Within TASK, an O vacancy near the interface of amorphous SiO2 on β-Ga2O3(-201) (1.0 Å into the β-Ga2O3 from interface 1, at a site bonded to 3 Ga + 1 Si) (remark: one site in one model; a metastable level in HSE06; not converged with the cell's size; the same calculation in HSE06 missed its lab check) is found to have a (+2/+1) trap energy level above the β-Ga₂O₃ valence band (ET − EV) of 3.49 eV.
an O vacancy with 2 N in place of 2 O beside it near the interface of amorphous Al2O3 on β-Ga2O3(-201) (1.1 Å into the a-Al₂O₃ from interface 1) was studied in hybrid DFT (HSE06) (remark: one site in one model; a metastable level; involves a charge at which two N have bonded as N2 or its anion; the defect moves or rebonds away from this site; includes a wider rearrangement of the stack; this method missed its lab check), where its (+2/+1) trap energy level above the β-Ga₂O₃ valence band (ET − EV) equals 3.29 eV.